Calculated properties

Formula; Symmetry; Case; Method; Result
Au2Pb3; P63/mmc; -; GGA-PBEsol; lowest optical phonon at the zone centre (negative if imaginary) 23.27 cm⁻¹
monoclinic barium platinum phosphide Ba4PtP; P2/m, #10; -; PET-OMat-S (machine-learned potential); lowest optical phonon at the zone centre (negative if imaginary) 41.47 cm⁻¹
tetragonal scandium platinum arsenide ScPt5As; P4/mmm, #123; -; GGA-PBEsol; lowest optical phonon at the zone centre (negative if imaginary) 84.07 cm⁻¹
monoclinic copper molybdate (CuMoO4); C2/c, #15; -; PET-OMat-S (machine-learned potential); lowest optical phonon at the zone centre (negative if imaginary) 116.0 cm⁻¹
monoclinic Co-Cu compound CoCu6; C2/m, #12; -; EAM (force field); lowest optical phonon at the zone centre (negative if imaginary) 104.9 cm⁻¹
tetragonal yttrium indium aluminum antimonide YIn2AlSb4; I4/mmm, #139; -; PET-MAD-S 1.6 (machine-learned potential); lowest optical phonon at the zone centre (negative if imaginary) -92.55 cm⁻¹
orthorhombic Ti-Au-Ag compound Ti2AuAg; Pmma, #51; -; PET-OMAD-S (machine-learned potential); lowest optical phonon at the zone centre (negative if imaginary) 59.33 cm⁻¹
tetragonal Sr-Pd-Zn-Ga compound Sr2Pd3ZnGa4; P-4m2, #115; -; PET-OMat-S (machine-learned potential); lowest optical phonon at the zone centre (negative if imaginary) 25.67 cm⁻¹
monoclinic cobalt tin telluride CoSnTe; P2_1/c, #14; -; SevenNet-l3i5 (machine-learned potential); lowest optical phonon at the zone centre (negative if imaginary) 53.99 cm⁻¹
LuLi6Se8; Fm-3m; -; GGA-PBEsol; lowest optical phonon at the zone centre (negative if imaginary) -128.1 cm⁻¹
orthorhombic ruthenium iridium nickel silicide RuIrNi4Si6; Pmm2, #25; -; GGA-PBEsol; lowest optical phonon at the zone centre (negative if imaginary) 67.19 cm⁻¹
tetragonal Hf-Zr-Ag compound Hf4ZrAg5; P4/mmm, #123; -; PET-OMat-S (machine-learned potential); lowest optical phonon at the zone centre (negative if imaginary) 33.87 cm⁻¹
tetragonal Y-Au-Zn compound Y2AuZn3; P4mm, #99; -; HSE; lowest optical phonon at the zone centre (negative if imaginary) 62.69 cm⁻¹
tetragonal Zr-W-Mo compound Zr2WMo; P4mm, #99; -; MACE-MPA-0 (machine-learned potential); lowest optical phonon at the zone centre (negative if imaginary) 100.4 cm⁻¹
tetragonal rubidium perrhenate (RbReO4); I4_1/a, #88; under biaxial strain of +1% in the (100) plane; GGA-PBEsol; "lowest optical phonon at the zone centre (negative if imaginary) 40.85 cm⁻¹; mean electronic relative permittivity 2.659; long-wavelength refractive index (mean over directions) 1.631"
tetragonal S1 Sc2 Te1; P4/mmm, #123; -; GGA-PBEsol; lowest optical phonon at the zone centre (negative if imaginary) -82.88 cm⁻¹